Simulation summary

pristine ($\bar{1}$11) facet of m-HfO$_{2}$, Si atom (in Cl2Si; bonded to 2 Cl, and to 2 O of the surface) of the adsorbed product of the step SiCl3* → SiCl2* + Cl* (earlier: Si2Cl6 dissociates at its bond to SiCl3; SiCl3 = trichlorosilyl), surface coverage 0.76 nm⁻²; HSE06 ΔSCF on r2SCAN+rVV10 geometries (remark: not checked against measurements; the product may have lower forms); BE(Si 2p3/2) − BE(Si 2p3/2, Si bonded to 3 Cl and Si in Si$_{2}$Cl$_{6}$ gas) -0.91 eV